[HSE06] Cd2MgZn6 in C2/m: density of states within about 0.2 eV of the Fermi level = 0.213 states/eV per atom
[PBEsol] MoRh8 in I4/mmm, (001) biaxial strain, ε = -2%: density of states within about 0.2 eV of the Fermi level = 1.004 states/eV per atom, energy relative to the unstrained cell = 17.55 meV/atom, mean in-plane stress, positive in tension = -10.27 GPa
[r2SCAN+SOC] Cr3Si-type Nb3Pt, (110) biaxial strain, ε = -2%: density of states within about 0.2 eV of the Fermi level = 1.177 states/eV per atom, energy relative to the unstrained cell = 15.31 meV/atom, mean in-plane stress, positive in tension = -7.374 GPa
[WC] Ga2Hf3 in P4/mbm, (001) biaxial strain, ε = +3%: density of states within about 0.2 eV of the Fermi level = 0.936 states/eV per atom
[LDA] Ag5Cu3 in P2/m, (001) biaxial strain, ε = -0.8%: density of states within about 0.2 eV of the Fermi level = 0.299 states/eV per atom
[PBEsol] BaGa5Ir2 in Immm: density of states within about 0.2 eV of the Fermi level = 0.446 states/eV per atom, shear modulus (Hill average) = 35.95 GPa, Young's modulus (Hill average) = 88.27 GPa, Poisson's ratio (Hill average) = 0.228, longitudinal speed of sound in a polycrystal = 3.313 km/s, transverse speed of sound in a polycrystal = 1.967 km/s
[vdW-DF-C09] AlGaHf6N in P3m1: density of states within about 0.2 eV of the Fermi level = 0.936 states/eV per atom
[r2SCAN] CoIrNb2 in Pmn2_1, (010) biaxial strain, ε = -1.5%: density of states within about 0.2 eV of the Fermi level = 0.617 states/eV per atom, energy relative to the unstrained cell = 1.124 meV/atom, mean in-plane stress, positive in tension = -0.380 GPa